Simulation summary

Within DFT (r2SCAN), cubic Lu2PdZn (Fm-3m, no. 225) is found to have a mass per unit volume of 10.66 g cm⁻³, an E_hull (compound itself excluded from the hull) of 22 meV per atom, an E_coh per atom of 4.21 eV/atom and a N(E_F) of 0.47 per eV per atom.